Simulation summary

| formula | symmetry | system | theory | result |
|---|---|---|---|---|
| PuPd2Si2 | I4/mmm | - | LDA+SOC | electronic density of states near the Fermi level (within about 0.4 eV) 1.403 states/eV per atom; largest single-site spin moment (m_max) 4.431 μB; maximum on-site orbital magnetic moment (absolute value) 2.763 μB |
| Mo3VSe4Te4 | Pm | - | DFT (PBEsol) | electronic density of states near the Fermi level (within about 0.4 eV) 0.382 states/eV per atom |
| Cu4In3Bi | Pmm2 | - | r2SCAN+SOC | electronic density of states near the Fermi level (within about 0.4 eV) 0.358 states/eV per atom |
| SnInAu6 | Cmmm, orthorhombic | - | rMS-RPBEl | electronic density of states near the Fermi level (within about 0.4 eV) 0.345 states/eV per atom |
| MoNbO5 | Pmma, orthorhombic | at the lattice parameters of IrMoO5 | DFT (r2SCAN) | electronic density of states near the Fermi level (within about 0.4 eV) 0.268 states/eV per atom |
| Al3In5N4As4 | R3m, rhombohedral | - | DFT (PBEsol) | electronic density of states near the Fermi level (within about 0.4 eV) 0.090 states/eV per atom |
| MoTi3Si4C8 | R3m, rhombohedral | - | optB88-vdW | electronic density of states near the Fermi level (within about 0.4 eV) 0.244 states/eV per atom |
| AlIr6Co | P4/mmm, tetragonal | at the lattice parameters of CoCu6Al | DFT (PBEsol) | electronic density of states near the Fermi level (within about 0.4 eV) 0.629 states/eV per atom |
| SnCd2La5 | I4/mcm, tetragonal | - | HSE12s | electronic density of states near the Fermi level (within about 0.4 eV) 1.050 states/eV per atom |
| Cu2Sr2O5 | Pbam, orthorhombic | +1.2% [100] uniaxial strain | r2SCAN+SOC | electronic density of states near the Fermi level (within about 0.4 eV) 0.464 states/eV per atom |
| Ni4Co5WMo2 | Pmm2, orthorhombic | pressurized to 6 GPa | MS2 | electronic density of states near the Fermi level (within about 0.4 eV) 1.141 states/eV per atom |
| Ni5PdTe6Se2 | R3m, rhombohedral | pressurized to 1 GPa | DFT (r2SCAN) | electronic density of states near the Fermi level (within about 0.4 eV) 0.578 states/eV per atom |